DFT results

Calculations on the (001) face of VS2I2 in P-1 with r2SCAN+D4 yield a surface formation energy of 0.09 J/m².

With DFT (r2SCAN), we obtain for the (010) face of MnGaF5 in C2/c a surface formation energy of 0.54 J/m².

Calculations on the (110) surface of In2AsP in I-42d with r2SCAN+rVV10 yield a surface formation energy of 0.76 J/m².

Calculations on the (101) face of PbAc4Te3 in I4/mmm with r2SCAN+rVV10 yield a surface formation energy of 0.81 J/m².

With DFT-PBEsol, we obtain for the (100) face of Ti2CuGa in P4/mmm a surface formation energy of 1.90 J/m².

With DFT-PBEsol, we obtain for the (31-1) face of Ti8Si in C2/m a surface formation energy of 2.21 J/m².

Calculations on the (10-10) face of Ti6ZnGa in P-6m2 with DFT (r2SCAN) yield a surface formation energy of 1.65 J/m².

Calculations on the (001) surface of Ba2InGaO5 in Imma with DFT (r2SCAN) yield a surface formation energy of 1.14 J/m².

With r2SCAN+rVV10, we obtain for the (01-15) face of Mg3Pd4Sb in R-3m a surface formation energy of 1.34 J/m².

Calculations on the (010) face of V3AsO in Cmcm with DFT (r2SCAN) yield a surface formation energy of 1.59 J/m².

With DFT (r2SCAN), we obtain for the (105) face of HoRh2Ge2 in I4/mmm a surface formation energy of 1.36 J/m².

With r2SCAN+rVV10, we obtain for the (311) face of spinel mercury indium sulfide a surface formation energy of 0.63 J/m².